Calculated properties

According to SCAN, orthorhombic silicon mononitride [Pnnm, no. 58] has a median energy of the optical transitions of 8.399 eV.

According to r2SCAN, the neutral Y vacancy (VY) in rock-salt yttrium monoselenide (periodic cell with 32 atoms) has a density of states within about 0.4 eV of the Fermi level of 0.465 states/eV per atom.

At the PBEsol level, tetragonal Nb2WSi2 [P4/mbm, no. 127] shows a density of states within about 0.2 eV of the Fermi level of 0.556 states/eV per atom.

At the vdW-DF-C09 level, Ba2AlInSn2H2 [Pm] (remark: doubtful: it includes the strain energy of another functional's geometry) shows an energy of mixing from BaInSnH and BaAlSnH in the P3m1 structure of 1.641 meV/atom.

At the BEEF-vdW level, monoclinic ZrSn2S4Se2 [C2/m, no. 12] (remark: doubtful) shows a hole mass (harmonic mean over directions) of 0.595 m_e.

At the HSE06 level, monoclinic Pd2Te2SeS [P21, no. 4] shows a calculated band gap of 0.00 eV.

At the MVS level, Bi2Te2O7 [C2/m] shows a hole mass (harmonic mean over directions) of 1.347 m_e.

According to HSE06+D3, an isolated sheet of orthorhombic ScPoBr [Pmmn, no. 59] (layer number N = 1) has a mean distance to the nearest neighbour of 2.780 Å, a height between the outermost atoms of 5.790 Å, a lattice constant a of 3.995 Å and a lattice constant b of 5.992 Å.

According to r2SCAN, the tetragonal VPt3Zn2 (101) surface [P4/mmm, no. 123] (slab thickness = 10.7 Å) has a calculated band gap of 0.00 eV.

At the r2SCAN level, the rhombohedral BaSrF2 (11-20) surface [R-3m, no. 166] (slab thickness = 11.0 Å) shows a density of states within about 0.2 eV of the Fermi level of 0.280 states/eV per atom.

According to PBEsol, Sb incorporated on the Bi sublattice (SbBi) in cubic BaInBi4 [F-43m, no. 216] (doped with 25% antimony) has a reflectance at 589 nm of 68.79 %, a refractive index at 589 nm of 2.364, an extinction coefficient at 589 nm of 4.356, a refractive index at 193 nm of 0.595 and an extinction coefficient at 193 nm of 1.904.

According to rev-vdW-DF2, a substitutional Zr atom (ZrTi) (14-fold site) in hexagonal titanium [P6/mmm, no. 191] (1 in every 36 substituted) (remark: doubtful: it includes the strain energy of another functional's geometry) has a substitution energy of 0.22 eV.

According to HSE06, Ge incorporated on the Si sublattice (Ge_Si) (site 1 of 5) in trigonal VCo2NiSi5 [P3m1, no. 156] (1 in every 20 substituted) has a substitution energy of 0.63 eV.

At the HSE06 level, the monoclinic Fr5Br2I3 (110) surface [C2/m, no. 12] (slab thickness = 20.3 Å) shows a calculated band gap of 4.23 eV.

According to PET-OMAD-S (machine-learned potential), monoclinic Au3InAl [P21/m, no. 11] has a volume of 18.7 Å³/atom.

At the HSE12s level, Pb incorporated on the P sublattice (PbP) (site 1 of 5) in monoclinic beryllium diphosphide [C2/c, no. 15] (1 in every 16 substituted) shows a calculated widest gap near the Fermi level of 0.382 eV and a calculated gap between filled and empty levels of 0.000 eV.

At the PBEsol level, a neutral native F interstitial (F_i) in rhombohedral BaO2F [R3m, no. 160] (periodic cell with 32 atoms) shows a density of states within about 0.4 eV of the Fermi level of 0.714 states/eV per atom.

According to PET-OMat-S (machine-learned potential), hexagonal MgPtSn [P-62m, no. 189] (remark: without LO-TO splitting) has a top optical phonon of 242 cm-1.

According to r2SCAN, the neutral In vacancy (VIn) (site 4 of 4) in rhombohedral In4Ga3As6Sb [R3m, no. 160] (vs. pure elements, 42 atoms/cell) (remark: doubtful) has a defect formation energy of 3.52 eV.

At the r2SCAN level, K2LiAg3V2O8 [P-4] (remark: doubtful: it relaxed to a cell whose proportions differ from the given one's by over 8%) shows a hole mass (harmonic mean over directions) of 1.710 m_e and an energy of mixing from KAg2VO4 and KLi2VO4 in the I-42m structure of 2.219 meV/atom.

According to PBEsol, W incorporated on the Hf sublattice (WHf) in rhombohedral HfTi4C5 [R-3m, no. 166] (1 in every 4 substituted) has a density of states within about 0.4 eV of the Fermi level of 0.189 states/eV per atom.

At the MACE-MPA-0 (machine-learned potential) level, the (100) surface of Ti2Ni2CuAl5 [P4/mbm] (17.4 Å film) shows a surface energy of 1.81 J/m2.

According to rVV10, the neutral Pb vacancy (VPb) (site 1 of 3) in orthorhombic Pb4SSe3 [Pmm2, no. 25] (periodic cell with 32 atoms) (remark: doubtful) has a net spin moment of the cell of 0.424 μB and a largest spin moment on one atom of 0.038 μB.

At the PBEsol level, trigonal indium antimony telluride [P-3m1, no. 164] shows a volume of 28.5 Å³/atom.